Simulation summary

crystal & symmetry & theory & c$_{v}$ at 298 K [J/g·K] \\
\hline
hexagonal Rb$_{3}$V$_{2}$Br$_{9}$ & #194 & r2SCAN+U+rVV10 & 0.314 \\
rhombohedral NaErO$_{2}$ & #166 & DFT-r2SCAN & 0.378 \\
half-Heusler TiCoAs & #216 & DFT-r2SCAN & 0.368 \\
cubic FrY$_{3}$F$_{10}$ & #225 & DFT-r2SCAN & 0.451 \\
monoclinic Rb$_{2}$In$_{2}$As$_{2}$O & #12 & r2SCAN+rVV10 & 0.292 \\
triclinic CuGaI$_{3}$Br & #1 & r2SCAN+rVV10 & 0.244 \\
3R-copper indium oxide & - & DFT-r2SCAN & 0.380 \\
rhombohedral CoMn$_{2}$TiO$_{6}$ & #146 & r2SCAN+U & 0.611 \\
monoclinic ordered Sn$_{0.25}$Ge$_{0.75}$S & #6 & r2SCAN+rVV10 & 0.400 \\
tetragonal AgCuAl$_{2}$S$_{4}$ & #121 & DFT-r2SCAN & 0.493 \\
bandylite (Cu[B(OH)$_{4}$]Cl) & - & DFT-r2SCAN & 0.815 \\
LiN3 & C2/m & DFT-r2SCAN & 1.39 \\